{"compound": "orthorhombic Br3F", "space_group": "Cmc2_1", "system": "at 4 GPa", "method": "HSE06+D3", "lattice parameter along the a axis [Å]": 6.439, "cell length b [Å]": 8.084, "c-axis length [Å]": 7.183, "density ρ [g/cc]": 4.596, "mean NN distance [Å]": 2.114, "minimum distance from Br to its nearest neighbors [Å]": 1.882}
{"compound": "tetragonal V5RhIn2", "space_group": "P-4m2", "method": "MACE-MPA-0 (machine-learned potential)", "isotropic shear modulus μ (Hill approximation) [GPa]": 39.88, "polycrystalline Young's modulus (Hill) [GPa]": 108.5, "C11 [GPa]": 223.3, "C12 [GPa]": 70.66, "C13 [GPa]": 88.31, "C33 [GPa]": 218.5}
{"compound": "tetragonal TaAl", "space_group": "P4/mmm", "method": "PET-OMat-S (machine-learned potential)", "volume [Å³ per atom]": 16.8}
{"compound": "tetragonal MoIr3Pt4", "space_group": "I4/mmm", "method": "r²SCAN", "mean density of states in a window of roughly ±0.2 eV centred on EF [states/eV per atom]": 1.126}
{"compound": "monoclinic SrAuO2", "space_group": "C2/m", "system": "-1% uniaxial strain along [010]", "method": "GGA-PBEsol", "electron effective mass [m0]": 0.48}
{"compound": "monoclinic C7H3AtN4", "space_group": "P2_1", "system": "at 1.5 GPa", "method": "rVV10", "volume [Å³ per atom]": 12.2}
{"compound": "orthorhombic RuAuNi4Si6", "space_group": "Pmm2", "method": "r²SCAN", "mean density of states in a window of roughly ±0.4 eV centred on EF [states/eV per atom]": 0.279, "isotropic shear modulus μ (Hill approximation) [GPa]": 80.48, "polycrystalline Young's modulus (Hill) [GPa]": 209.6, "Poisson's ratio (Voigt–Reuss–Hill average)": 0.302, "aggregate compressional wave velocity VP [km/s]": 6.040, "S-wave velocity of the polycrystalline material [km/s]": 3.215}
{"compound": "trigonal SrCoGaO6", "space_group": "P312", "method": "r²SCAN", "remark": "doubtful: two programs disagree under PBEsol", "mean density of states in a window of roughly ±0.4 eV centred on EF [states/eV per atom]": 0.523, "spin polarisation in the vicinity of the Fermi level [%]": -99.82}
{"compound": "Li2CuTaS4", "space_group": "Pc", "method": "r²SCAN", "volume [Å³ per atom]": 20.7}
{"compound": "orthorhombic IrCo3", "space_group": "Imm2", "system": "+1.6% biaxial strain in the (001) plane, other dimensions held", "method": "HSE", "theoretical band gap [eV]": 0.00}
{"compound": "monoclinic CoNiGe2", "space_group": "P2_1/m", "method": "r²SCAN", "mean density of states in a window of roughly ±0.2 eV centred on EF [states/eV per atom]": 0.492}
{"compound": "orthorhombic VMoN2", "space_group": "Pmm2", "method": "GGA-PBEsol", "volume [Å³ per atom]": 9.1}